Q: What does r²SCAN+U give for trigonal TaTi<sub>2</sub>Ba<sub>3</sub>O<sub>9</sub> (space group No. 164)?
A: The magnetic moment per atom is 0.1 μB/atom.